First-principles data

crystal, space group, method, result
Na2AgPbF6, R3, DFT (r2SCAN), interband ε2 (3 eV) 0.03; interband ε2 (5 eV) 1.9
rhombohedral Y4Cu3In, "R-3m, no. 166", DFT (r2SCAN), interband ε2 (3 eV) 11; interband ε2 (5 eV) 7.2
tetragonal TaV2Mo, "P4/mmm, no. 123", DFT (r2SCAN), interband ε2 (0.5 eV) 79; interband ε2 (0.75 eV) 43; interband ε2 (1 eV) 30; interband ε2 (1.25 eV) 23; interband ε2 (1.5 eV) 24; interband ε2 (2 eV) 25
tetragonal Mg2PdSn, "P4/mmm, no. 123", DFT (r2SCAN), interband ε2 (3 eV) 9.0; interband ε2 (5 eV) 4.2
monoclinic Sr2GaSbP, "P21/m, no. 11", r2SCAN+rVV10, interband ε2 (3 eV) 9.5; interband ε2 (5 eV) 8.2
monoclinic La8Ag2Al, "C2/m, no. 12", DFT (r2SCAN), interband ε2 (0.5 eV) 95; interband ε2 (0.75 eV) 62; interband ε2 (1 eV) 45; interband ε2 (1.25 eV) 39; interband ε2 (1.5 eV) 32; interband ε2 (2 eV) 22
L12 LuPt3, "Pm-3m, no. 221", DFT (r2SCAN), interband ε2 (3 eV) 19; interband ε2 (5 eV) 12
rhombohedral LaSc2Cu4Al, "R-3m, no. 166", DFT (r2SCAN), interband ε2 (0.5 eV) 69; interband ε2 (0.75 eV) 49; interband ε2 (1 eV) 52; interband ε2 (1.25 eV) 41; interband ε2 (1.5 eV) 27; interband ε2 (2 eV) 11
Ca2RuSi2, C2/m, DFT (r2SCAN), interband ε2 (3 eV) 9.5; interband ε2 (5 eV) 6.6
Sr2Pd4In3Sn, P-4m2, DFT (r2SCAN), interband ε2 (3 eV) 4.9; interband ε2 (5 eV) 5.1
HfGe, Cmcm, DFT (r2SCAN), interband ε2 (0.5 eV) 58; interband ε2 (0.75 eV) 41; interband ε2 (1 eV) 35; interband ε2 (1.25 eV) 29; interband ε2 (1.5 eV) 24; interband ε2 (2 eV) 20
orthorhombic Pt5AgZn6, "Cmmm, no. 65", DFT (r2SCAN), interband ε2 (3 eV) 9.7; interband ε2 (5 eV) 7.1